According to r²SCAN+rVV10, hydroxylated cubic bixbyite Y2O3(111) (initial bridging OH density 3.1 nm⁻²) at an adsorbed HF coverage of 4.1 nm⁻² (surface area of 1.94 nm² per cell) has a mean Bader charge before the modification (surface Y bonded to 1 F of the added atoms) of 2.22 e, a mean Bader charge after the modification (surface Y bonded to 1 F of the added atoms) of 2.25 e, a mean length of the intact back bonds to O before the modification (surface Y bonded to 1 F of the added atoms) of 2.306 Å and a mean length of the intact back bonds to O after the modification (surface Y bonded to 1 F of the added atoms) of 2.334 Å.